The O self-interstitial (O_i) in ordoñezite (zinc antimonate) was studied in r²SCAN with HSE06 band edges, where its transition level above valence band (+2/+1) equals 0.59 eV, its transition level below conduction band (+2/+1) equals 2.17 eV, its transition level above valence band (+1/0) equals 0.63 eV and its transition level below conduction band (+1/0) equals 2.14 eV.

The H interstitial (H_i) in rhombohedral ZnInAsTe (R3m, rhombohedral) was studied in r²SCAN+rVV10 with HSE06 band edges (remark: further charges may be stable), where its transition level above valence band (+1/-1) equals 0.93 eV and its transition level below conduction band (+1/-1) equals 0.08 eV.

Ca-site Li (LiCa) in orthorhombic SrCaSi (Pnma, orthorhombic) was studied in HSE06, where its transition level above valence band (0/-1) equals 0.01 eV and its transition level below conduction band (0/-1) equals 0.84 eV.

The H interstitial (H_i) in monoclinic Ho2Si4CN6 (P21/c, monoclinic) was studied in HSE06 (remark: 4f levels left out), where its transition level above valence band (+1/-1) equals 2.74 eV and its transition level below conduction band (+1/-1) equals 1.68 eV.

The H interstitial (H_i) in tetragonal AgCuGa2Se4 (I-4, tetragonal) was studied in r²SCAN with HSE06 band edges, where its transition level above valence band (+1/-1) equals 1.12 eV and its transition level below conduction band (+1/-1) equals 0.18 eV.

Within HSE06, Mg-site Li (LiMg) in tetragonal barium magnesium disilicate (remark: further charges may be stable) is found to have a transition level above valence band (0/-1) of 1.00 eV and a transition level below conduction band (0/-1) of 5.27 eV.

Li on Sr's site in Sr2Zr7O16 (R-3) was studied in HSE06, where its transition level above valence band (+2/+1) equals 1.01 eV, its transition level below conduction band (+2/+1) equals 4.66 eV, its transition level above valence band (+1/-1) equals 1.44 eV and its transition level below conduction band (+1/-1) equals 4.23 eV.

Within PBE0, Hf-site Sr next to Hf-site Sn (SrHf–SnHf) in monoclinic hafnium oxide (P21/c, monoclinic) (remark: the host may rearrange around Sn_Hf–Sr_Hf(0)) is found to have a transition level above valence band (0/-2) of 1.70 eV.